Relaxed structures from a DFT study of an ordered monolayer of the amine C10H6F17N (R-NH2 → RNH2*, R = 1H,1H,2H,2H-perfluorodecyl) on bare rutile SnO2(110)

They can include metastable forms, forms that only their symmetry keeps from distorting, and reference structures, such as a clean host or a free molecule. Many lattices were held, and may come from another functional. Learned potentials proposed many of the starting structures, and made any amorphous part.

A slab (20 C, 34 F, 12 H, 2 N, 80 O and 40 Sn atoms), relaxed in rev-vdW-DF2 with the first 60 atoms held:
188
Lattice="-14.3298 -1.8329 0 1.2239 -7.3316 0 0 0 48" pbc="T T F"
O -3.322 -6.416 1
O -12.409 -4.583 1
O -0.701 -4.583 1
O -9.788 -2.75 1
O -7.167 -0.917 1
Sn -4.632 -7.332 2.164
Sn -2.011 -5.499 2.164
Sn -11.099 -3.666 2.164
Sn 0.61 -3.666 2.164
Sn -8.477 -1.833 2.164
O -8.462 -7.437 2.286
O -12.511 -7.227 2.285
O -0.803 -7.227 2.285
O -5.841 -5.604 2.286
O -9.89 -5.394 2.285
O -3.22 -3.771 2.286
O -7.269 -3.561 2.285
O -12.307 -1.938 2.286
O -0.599 -1.938 2.286
O -4.648 -1.729 2.285
Sn -10.487 -7.332 2.57
Sn -7.866 -5.499 2.57
Sn -5.245 -3.666 2.57
Sn -2.623 -1.833 2.57
Sn -0.002 0 2.57
O -3.322 -6.416 3.616
O -12.409 -4.583 3.616
O -0.701 -4.583 3.616
O -9.788 -2.75 3.616
O -7.167 -0.917 3.616
O -10.487 -7.331 4.556
O -7.866 -5.498 4.556
O -5.245 -3.666 4.556
O -2.624 -1.833 4.556
O -0.003 0 4.556
Sn -3.322 -6.415 5.634
Sn -12.41 -4.582 5.634
Sn -0.701 -4.582 5.634
Sn -9.788 -2.749 5.634
Sn -7.167 -0.916 5.634
O -8.007 -8.088 5.744
O -12.967 -6.576 5.745
O -1.258 -6.576 5.745
O -5.386 -6.255 5.744
O -10.346 -4.743 5.745
O -2.765 -4.422 5.744
O -7.725 -2.91 5.745
O -11.852 -2.589 5.744
O -0.144 -2.589 5.744
O -5.103 -1.077 5.745
Sn -11.798 -8.248 5.898
Sn -9.176 -6.415 5.898
Sn -6.555 -4.582 5.898
Sn -3.934 -2.749 5.898
Sn -1.313 -0.916 5.898
O -10.487 -7.332 7.166
O -7.866 -5.499 7.166
O -5.245 -3.666 7.166
O -2.623 -1.833 7.166
O -0.002 0 7.166
O -5.929 -8.213 7.74
O -9.825 -2.749 7.739
O -3.341 -6.399 7.762
O -12.418 -4.561 7.76
O -0.718 -4.561 7.751
Sn -13.715 -5.483 9.047
Sn -8.483 -1.824 8.969
Sn -4.624 -7.311 9.081
O -0.847 -7.169 9.146
Sn -2.03 -5.499 9.051
Sn -11.121 -3.667 9.078
O -7.313 -3.501 9.135
O -8.429 -7.482 9.188
O -12.549 -7.166 9.157
O -5.808 -5.645 9.22
O -9.936 -5.333 9.156
O -3.195 -3.816 9.223
O -12.28 -1.983 9.219
O -0.569 -1.98 9.216
O -4.691 -1.667 9.158
Sn -10.493 -7.319 9.289
Sn 1.209 -7.316 9.289
Sn -7.877 -5.485 9.284
Sn -5.259 -3.65 9.287
Sn -2.633 -1.819 9.285
O -0.679 -4.614 10.355
O -9.748 -2.749 10.356
O -7.178 -0.952 10.362
O -3.302 -6.435 10.479
O -12.412 -4.596 10.471
O -10.514 -7.273 11.335
O 1.164 -7.262 11.343
O -7.914 -5.444 11.329
O -5.319 -3.585 11.342
O -2.684 -1.749 11.332
Sn -0.706 -4.574 12.333
Sn -9.776 -2.738 12.346
Sn -5.971 -8.235 12.352
Sn -3.335 -6.395 12.57
O -5.415 -6.297 12.557
Sn -12.424 -4.547 12.561
O -2.719 -4.409 12.568
O -11.787 -2.563 12.575
O -0.175 -2.633 12.605
O -7.996 -8.119 12.659
O -10.36 -4.652 12.698
Sn -11.813 -8.222 12.765
O -13.048 -6.531 12.764
O -1.27 -6.484 12.793
Sn -9.195 -6.391 12.794
Sn -6.581 -4.576 12.781
O -7.764 -2.832 12.767
Sn -3.961 -2.727 12.754
O -5.207 -1.039 12.796
Sn -1.335 -0.903 12.784
O -10.528 -7.292 14.008
O -7.869 -5.493 14.006
O -5.156 -3.805 14.003
O -14.233 -1.972 14.004
O -2.675 -1.8 13.998
H -4.319 -5.287 14.746
N -3.656 -6.105 14.792
N -12.616 -4.304 14.79
H -13.248 -3.469 14.819
H -4.185 -6.929 15.096
H -13.157 -5.113 15.116
H -11.223 -2.011 15.069
H -10.531 -4.545 15.152
H -2.33 -3.719 15.162
H -1.594 -6.198 15.314
F -8.023 -7.662 15.735
C -2.538 -5.837 15.749
C -11.41 -4.124 15.661
F -8.855 -2.871 16.006
C -11.225 -2.64 15.979
C -2.489 -4.339 16.064
F -0.924 -1.852 16.204
F -0.151 -4.361 16.539
H -3.451 -4.013 16.491
H -11.554 -4.698 16.588
H -12.059 -2.27 16.595
H -2.717 -6.41 16.672
C -9.933 -2.371 16.718
C -8.459 -8.174 16.927
F -5.936 -6.18 17.014
C -1.4 -3.996 17.053
F -9.651 -7.583 17.259
C -1.343 -2.46 17.355
F -8.007 -5.508 17.477
F 0.93 -7.101 17.567
F -2.613 -2.032 17.639
C -6.97 -6.267 17.917
F -7.53 -1.228 17.875
C -7.417 -7.778 18.015
F -9.921 -2.996 17.952
F -6.204 -3.616 18.066
F -1.548 -4.691 18.231
F -13.453 -4.199 18.162
C -0.396 -1.985 18.507
F -12.052 -6.922 18.716
C -0.432 -0.426 18.759
F -4.385 -4.593 18.863
C -5.701 -4.311 19.123
F -7.959 -8.003 19.248
F -12.428 -2.08 19.219
F -0.429 -7.459 19.289
C -6.476 -5.675 19.28
F -4.851 -1.491 19.285
C -12.422 -9.053 19.725
F -0.734 -2.597 19.673
C -12.419 -7.492 19.904
F -5.643 -6.576 19.879
F -10.428 -5.146 19.853
F -7.564 -5.475 20.077
F 0.655 -5.235 20.22
C -5.783 -3.405 20.397
C -4.77 -2.214 20.427
F -7.035 -2.876 20.476
F -3.504 -2.659 20.578
F -10.255 -7.653 20.95
C -11.444 -6.988 21.028
C -11.129 -5.457 20.963
F -12.279 -4.743 20.972
F -13.81 -2.297 20.951
F -5.544 -4.174 21.501
F -5.072 -1.412 21.47
F -10.397 -5.117 22.045
F -12.011 -7.24 22.242

A slab (20 C, 34 F, 12 H, 2 N, 80 O and 40 Sn atoms), relaxed in rev-vdW-DF2 with the first 60 atoms held:
188
Lattice="4.0184 10.9975 0 -9.0874 1.8329 0 0 0 48" pbc="T T F"
O -4.546 0.916 1
O -1.925 2.749 1
O 0.697 4.582 1
O -5.77 8.248 1
O -3.148 10.081 1
Sn -3.235 1.833 2.164
Sn -0.614 3.666 2.164
Sn 2.007 5.498 2.164
Sn -4.459 9.164 2.164
Sn -1.838 10.997 2.164
O -7.065 1.728 2.286
O 0.594 1.937 2.285
O -4.444 3.561 2.286
O -1.823 5.394 2.286
O -5.872 5.603 2.285
O 0.799 7.226 2.286
O -3.251 7.436 2.285
O -0.63 9.269 2.285
O -5.668 10.892 2.286
O 1.992 11.102 2.285
Sn -0.002 0 2.57
Sn -6.468 3.666 2.57
Sn -3.847 5.499 2.57
Sn -1.226 7.331 2.57
Sn 1.395 9.164 2.57
O -4.546 0.916 3.616
O -1.924 2.749 3.616
O 0.697 4.582 3.616
O -5.77 8.248 3.616
O -3.148 10.08 3.616
O -0.003 0 4.556
O -6.469 3.666 4.556
O -3.848 5.499 4.556
O -1.226 7.332 4.556
O 1.395 9.165 4.556
Sn -4.546 0.916 5.634
Sn -1.925 2.749 5.634
Sn 0.696 4.582 5.634
Sn -5.77 8.248 5.634
Sn -3.149 10.081 5.634
O -2.482 0.756 5.745
O 0.139 2.589 5.745
O -3.989 2.91 5.744
O -1.367 4.743 5.744
O -6.327 6.254 5.745
O 1.254 6.576 5.744
O -3.706 8.087 5.745
O -1.085 9.92 5.745
O -5.213 10.242 5.744
O -2.591 12.075 5.744
Sn -7.779 2.749 5.898
Sn -5.158 4.582 5.898
Sn -2.537 6.415 5.898
Sn 0.084 8.248 5.898
Sn 2.706 10.081 5.898
O -0.002 0 7.166
O -6.468 3.666 7.166
O -3.847 5.499 7.166
O -1.226 7.331 7.166
O 1.395 9.164 7.166
O 0.655 4.593 7.743
O -5.765 8.292 7.744
O -4.567 0.947 7.754
O -1.943 2.781 7.761
O -3.175 10.108 7.762
Sn 1.999 5.512 8.979
Sn -3.232 1.853 9.055
O 0.544 1.998 9.138
Sn -0.64 3.668 9.078
O -5.914 5.671 9.113
O -3.295 7.499 9.15
Sn -4.453 9.187 9.081
O -0.679 9.328 9.124
Sn -1.858 11.001 9.055
O 1.953 11.167 9.136
O -7.037 1.69 9.238
O -4.417 3.523 9.235
O -1.798 5.355 9.234
O 0.828 7.183 9.213
O -5.641 10.853 9.233
Sn -0.016 0.018 9.288
Sn -6.485 3.691 9.273
Sn -3.863 5.519 9.29
Sn -1.239 7.352 9.287
Sn 1.376 9.186 9.277
O 0.743 4.562 10.364
O -5.772 8.202 10.37
O -0.489 11.862 10.361
O -1.909 2.725 10.474
O -3.123 10.047 10.473
O -0.081 0.101 11.341
O -6.565 3.817 11.315
O -3.929 5.606 11.346
O -1.288 7.436 11.338
O 1.305 9.257 11.32
Sn -4.551 0.929 12.343
Sn 0.708 4.583 12.355
Sn -5.802 8.275 12.362
O -4.023 2.884 12.512
O -1.313 4.782 12.517
O -5.246 10.223 12.508
O -2.559 12.096 12.475
Sn -1.951 2.806 12.571
O 1.254 6.54 12.621
Sn -3.172 10.118 12.567
Sn -7.788 2.778 12.737
O -2.557 0.829 12.808
O 0.11 2.684 12.814
Sn -5.193 4.597 12.773
O -6.372 6.342 12.807
Sn -2.56 6.454 12.769
O -3.814 8.147 12.832
Sn 0.063 8.271 12.784
O -1.114 10.026 12.817
Sn 2.66 10.106 12.755
O -6.436 3.587 13.989
O -3.781 5.384 13.997
O -1.256 7.359 14.01
O 1.45 9.082 13.984
O -5.031 12.771 13.99
H -4.214 11.386 14.626
H -3.02 3.969 14.651
N -2.283 3.217 14.78
N -3.518 10.593 14.765
H -0.702 4.578 15.033
H -1.876 11.867 15.048
H -2.706 2.399 15.238
H -4.004 9.813 15.226
H -1.258 9.288 15.32
H 0.065 2.066 15.395
C -1.225 3.817 15.634
C -2.429 11.113 15.63
F 0.539 11.16 15.743
F -7.338 5.818 15.772
C -1.52 9.993 16.126
C -0.264 2.766 16.18
H -1.707 4.363 16.46
H -2.875 11.652 16.48
F 0.616 8.316 16.673
F 2.864 9.647 16.705
C -0.244 10.546 16.717
C 0.964 3.429 16.768
F -7.154 3.091 16.919
F -4.996 4.545 16.899
H -2.027 9.407 16.912
H -0.753 2.172 16.971
C 0.595 9.442 17.436
C -7.259 4.27 17.604
F 0.608 4.472 17.604
F -0.515 11.538 17.642
C 2.069 9.822 17.802
C -5.814 4.746 17.975
F -4.363 10.006 18.128
F 2.119 11.14 18.166
F -5.834 6.08 18.267
F -3.122 3.21 18.382
F -0.074 9.149 18.604
F -7.949 4.023 18.768
F 2.26 7.663 18.808
F -4.451 12.103 18.856
F -3.259 5.327 19.046
C 2.64 8.962 18.985
F -5.582 2.664 19.129
C -4.885 10.833 19.094
C -5.224 3.978 19.214
C -3.662 4.052 19.32
F -2.152 10.868 19.714
F -2.727 8.727 19.903
F -0.913 4.194 19.99
F -1.446 2.04 20.16
F 2.119 9.431 20.156
F -5.757 4.513 20.352
C -2.838 9.962 20.472
C -4.348 10.371 20.496
C -1.593 3.27 20.732
C -3.113 3.643 20.736
F -5.077 9.3 20.923
F -3.817 2.564 21.19
F -4.511 11.4 21.377
F -3.305 4.688 21.591
F -0.925 9.346 21.731
C -2.147 9.906 21.873
F 0.322 2.704 22.008
C -0.924 3.212 22.143
F -1.995 11.144 22.387
F -0.829 4.441 22.69
F -2.877 9.155 22.728
F -1.635 2.412 22.969

A slab (80 O and 40 Sn atoms), relaxed in rev-vdW-DF2 with the first 60 atoms held:
120
Lattice="13.1059 9.1646 0 -3.8451 5.4987 0 0 0 48" pbc="T T F"
O 0.697 4.582 1
O 3.318 6.415 1
O 5.939 8.248 1
O 8.56 10.081 1
O 11.181 11.913 1
Sn -0.614 3.666 2.164
Sn 2.007 5.498 2.164
Sn 4.628 7.331 2.164
Sn 7.249 9.164 2.164
Sn 9.871 10.997 2.164
O 0.594 1.937 2.285
O 3.216 3.77 2.285
O -1.823 5.394 2.286
O 5.837 5.603 2.285
O 0.799 7.226 2.286
O 8.458 7.436 2.285
O 3.42 9.059 2.286
O 11.079 9.269 2.285
O 6.041 10.892 2.286
O 8.662 12.725 2.286
Sn 2.619 1.833 2.57
Sn 5.24 3.666 2.57
Sn 7.861 5.498 2.57
Sn 10.483 7.331 2.57
Sn 13.104 9.164 2.57
O 0.697 4.582 3.616
O 3.318 6.415 3.616
O 5.939 8.248 3.616
O 8.56 10.08 3.616
O 11.181 11.913 3.616
O 2.619 1.833 4.556
O 5.24 3.666 4.556
O 7.861 5.499 4.556
O 10.482 7.332 4.556
O 13.103 9.165 4.556
Sn 0.696 4.582 5.634
Sn 3.317 6.415 5.634
Sn 5.939 8.248 5.634
Sn 8.56 10.081 5.634
Sn 11.181 11.914 5.634
O 0.139 2.589 5.745
O 2.76 4.421 5.745
O -1.368 4.743 5.744
O 5.381 6.254 5.745
O 1.254 6.576 5.744
O 8.002 8.087 5.745
O 3.875 8.409 5.744
O 10.624 9.92 5.745
O 6.496 10.242 5.744
O 9.117 12.075 5.744
Sn 1.308 0.917 5.898
Sn 3.93 2.749 5.898
Sn 6.551 4.582 5.898
Sn 9.172 6.415 5.898
Sn 11.793 8.248 5.898
O 2.619 1.833 7.166
O 5.24 3.666 7.166
O 7.861 5.498 7.166
O 10.483 7.331 7.166
O 13.104 9.164 7.166
O 0.713 4.56 7.744
O 3.334 6.391 7.743
O 5.955 8.225 7.745
O 8.575 10.058 7.744
O 11.196 11.89 7.745
Sn -0.606 3.654 9.028
Sn 2.015 5.487 9.028
Sn 4.636 7.32 9.028
Sn 7.257 9.153 9.028
Sn 9.878 10.986 9.028
O -1.777 5.329 9.145
O 0.844 7.162 9.145
O 3.465 8.995 9.143
O 6.086 10.827 9.143
O 8.707 12.661 9.145
O 0.563 1.982 9.215
O 3.185 3.814 9.216
O 5.806 5.647 9.217
O 8.427 7.48 9.218
O 11.047 9.313 9.216
Sn -1.214 7.314 9.297
Sn 1.407 9.147 9.296
Sn 4.028 10.98 9.297
Sn 6.649 12.812 9.297
Sn 9.27 14.646 9.297
O 0.684 4.6 10.392
O 3.306 6.433 10.392
O 5.926 8.266 10.393
O 8.547 10.099 10.392
O 11.169 11.931 10.392
O -1.172 7.253 11.345
O 1.45 9.086 11.344
O 4.072 10.918 11.345
O 6.693 12.75 11.345
O 9.312 14.586 11.345
Sn 0.712 4.559 12.397
Sn 3.336 6.389 12.397
Sn 5.955 8.224 12.399
Sn 8.577 10.057 12.398
Sn 11.199 11.889 12.397
O 0.128 2.606 12.631
O 2.747 4.437 12.628
O 5.37 6.27 12.624
O 7.991 8.104 12.624
O 10.612 9.936 12.627
O -1.306 4.652 12.781
Sn -2.516 6.385 12.817
O 1.317 6.487 12.78
Sn 0.105 8.217 12.819
O 3.938 8.318 12.786
Sn 2.726 10.05 12.818
O 6.559 10.151 12.788
Sn 5.347 11.883 12.819
O 9.18 11.984 12.783
Sn 7.968 13.716 12.819
O 2.613 1.84 14.012
O 5.23 3.679 14.012
O 7.849 5.515 14.012
O 10.473 7.345 14.012
O 13.095 9.175 14.012
